Compound  Case  Theory  Remark  Log10 of the uptake rate on W(110) over that on HfO2 (250 °C)
clean W(110) vs. amorphous HfO<sub>2</sub> with 6.7 OH/nm²  initial uptake of MoO2Cl2 after the inhibitor (dimethylamino)trimethylsilane (100 Pa; a full layer wherever it stays), precursor at 10 Pa  transition-state theory on rev-vdW-DF2//r2SCAN+rVV10 (no better than guessing on published processes)  this method missed its lab check on sticking probabilities; first steps on ideal surfaces, not a film's selectivity; one patch of a glass that a learned potential made; this approach missed its lab check on selectivity; uptake on W(110) may be too high  5.0